Calculated properties

Crystal & Space group & Case & Theory & Remark & Result \\
\hline
SnZrAg$_{2}$Y$_{2}$S$_{8}$ & C2/m, monoclinic & - & MACE-MPA-0 (machine-learned potential) & without LO-TO splitting & ω$_{max}$(Γ) 315 cm⁻¹ \\
PbLa & Pm-3m, cubic & - & WC & - & ΔE$_{f}$ -0.56 eV/atom \\
AlAg$_{2}$BaS$_{4}$ & I-42m, tetragonal & - & vdW-DF-cx & doubtful: it includes the strain energy of another functional's geometry & ΔE$_{f}$ -1.11 eV/atom \\
GaIn$_{7}$P$_{2}$As$_{6}$ & Pmm2, orthorhombic & - & PET-OMat-S (machine-learned potential) & - & average volume per atom 28.1 Å3/atom \\
Pd$_{5}$Au & C2/m, monoclinic & at 16 GPa & PBEsol+DMFT & - & calculated electronic band gap 0.00 eV \\
scandium dioxide & C2/m, monoclinic & biaxially strained by +2.4% in the (001) plane, cell otherwise fixed & HSE & - & mean nearest-neighbor separation 1.884 Å; min. O–1NN distance 1.436 Å; longest center-to-vertex distance in the O coordination polyhedron 2.170 Å \\
Pt5Li & P4/mmm & on the lattice of Pt5Cu & LDA (VWN) & - & density of states within about 0.2 eV of the Fermi energy 1.385 states/eV per atom \\
Mo$_{4}$Ti$_{5}$ & P-3m1, trigonal & (10-10) in-plane biaxial strain of +2.4% & r2SCAN+SOC & - & density of states within about 0.2 eV of the Fermi energy 1.170 states/eV per atom \\